DFT results

Calculations on chromium ruthenium telluride (CrRuTe₃) (Pmn2₁) with r²SCAN+rVV10 yield a density of 7.78 g/cm³, an energy above competing phases of 58 meV/atom, a cohesive energy of 3.95 eV/atom and a states at Fermi level of 0.21 per eV per atom.
Calculations on ZrTi₃Cr₂Mn₃Fe₃ (P3m1) with r2SCAN meta-GGA yield a bulk modulus of 119 GPa.
Calculations on lithium beryllium nitride (LiBe₄N₃) (P3m1) with r2SCAN meta-GGA yield a net moment of 0.00 μB/atom.
Calculations on aluminum tungsten nitride (Al₂W₃N₆) (P6₃/mcm) with r2SCAN meta-GGA yield a volume of 9.7 Å³/atom.